Computed values

At the rev-vdW-DF2 level, Ir–ring bond cleavage in adsorbed Ir(cyclo[C(CHCH$_{3}$)CHCHCHCH]) on Ir(111), giving Ir* and cyclo[C(CHCH$_{3}$)CHCHCHCH]* shows a d$_{TS}$(Ir-C), breaking bond of 2.68 Å, a ν$_{imag}$ of the transition state (magnitude, slab frozen) of 74 cm^-1, a net QTAIM charge on the adsorbate in the transition state of -0.26 e and a ZPVE correction to the forward barrier height of -0.08 eV.
According to rev-vdW-DF2, the reaction between adsorbed Ir(CH$_{2}$CHCH$_{2}$) and adsorbed H giving adsorbed Ir and adsorbed CH$_{3}$CHCH$_{2}$ on Si-terminated IrSi(011) (indexed with b < a < c) (remark: the saddle is only one stage's, and another may be higher; the barrier may be far too high, as the path may not begin at the reactant's lowest pose; DFT didn't follow the whole path) has a d$_{TS}$(Ir-C), breaking bond of 2.90 Å, a C-H separation at the saddle point for the nascent bond of 1.10 Å, a ν$_{imag}$ of the transition state (magnitude, slab frozen) of 137 cm^-1, a net QTAIM charge on the adsorbate in the transition state of -1.09 e and a ZPVE correction to the forward barrier height of 0.07 eV.